Computed values

| Compound | Space group | Case | Functional | Result |
|---|---|---|---|---|
| hexagonal Laves phase Mn2Co3Ge | P63/mmc | (10-11) surface | r²SCAN | surface energy 1.9 J/m2 |
| HgHf<sub>2</sub>MgLiB<sub>7</sub> | P-3m1 | - | r²SCAN | energy of formation -0.6 eV/atom |
| PbInNb<sub>12</sub>Si<sub>4</sub>C<sub>6</sub> | P-6 | - | r2SCAN, at 300 K with vibrations | volume at 300 K with vibrations by r2SCAN 14.81 Å³ per atom |
| Li<sub>7</sub>Cu(SO<sub>4</sub>)<sub>4</sub>·4H<sub>2</sub>O | P1 | - | r²SCAN | energy of formation -1.6 eV/atom |
| TiPtSi | F-43m | - | r²SCAN | mean surface energy of the equilibrium shape 1.99 J/m²; share of the equilibrium shape on its main form of face 77 %; flatness of the equilibrium shape 1; elongation of the equilibrium shape 1; sphericity of the equilibrium shape 0.92; formation energy of a 5 nm particle -0.783 eV per atom |
| BiBa<sub>2</sub>KI<sub>2</sub> | P4/mmm | - | r2SCAN+rVV10 | energy of formation -1.5 eV/atom |
| NbNi6Al | Fm-3m | - | r²SCAN | energy of formation -0.3 eV/atom |
| SnAl<sub>2</sub>MgN<sub>4</sub> | I-4 | - | r²SCAN | density 4.38 g/cm³; energy above competing phases 38 meV/atom; cohesive energy 4.94 eV/atom |